Computed values

Eu4Sb2O [I4/mmm]
functional: r2SCAN+rVV10
formation energy: -1.84 eV atom⁻¹